Simulation summary

Within MACE-MPA-0 (machine-learned potential), rhombohedral perovskite KNbO3 is found to have an energy relative to the Amm2 structure of -0.01 meV/atom. ordered Ba0.5Sr0.5ZrO3 (space group P4/mmm) was studied in PBE, where its energy relative to the Amm2 structure equals 0.19 meV/atom. Within PBE, cubic O3RbTa is found to have an energy relative to the Amm2 structure of 4.17 meV/atom. Within r²SCAN, ordered Si0.5Sn0.5 (space group P63mc) is found to have an energy relative to the Amm2 structure of -283.5 meV/atom. Within RPBE, O6SnSr2Zr (space group I4/m) (remark: doubtful: it includes the strain energy of another functional's geometry) is found to have an energy relative to the Amm2 structure of -39.68 meV/atom. Within PBEsol, Sr2ZrHfO6 (space group Cm) is found to have an energy relative to the Amm2 structure of 0.12 meV/atom. Within PBEsol, O6PbSr2Zr (space group P4mm) is found to have an energy relative to the Amm2 structure of -2.91 meV/atom. ordered PbZr0.5Ti0.5O3 (space group R3m) was studied in PBEsol, where its energy relative to the Amm2 structure equals -5.12 meV/atom. Within PBEsol, cubic BaO3Ti (remark: doubtful: it includes the strain energy of another functional's geometry) is found to have an energy relative to the Amm2 structure of 1.11 meV/atom. Hf2KLaO6 (space group Fm-3m) was studied in PBE, where its energy relative to the Amm2 structure equals 93.54 meV/atom. ordered SrZr0.5Ti0.5O3 (space group I4/m) was studied in LDA (remark: doubtful: it includes the strain energy of another functional's geometry), where its energy relative to the Amm2 structure equals -38.77 meV/atom. Within RPBE, ordered Ba0.5Ca0.5ZrO3 (space group P4/mmm) (remark: doubtful: it includes the strain energy of another functional's geometry) is found to have an energy relative to the Amm2 structure of 16.38 meV/atom.